1. RhSi in Pnma, jump of one matrix rhodium atom into an adjacent vacant rhodium site, 2.84 Å hop along (-0.5, 0, -0.1) in fractional coordinates: r²SCAN (remark: not checked against measurements) activation barrier for the jump 2.63 eV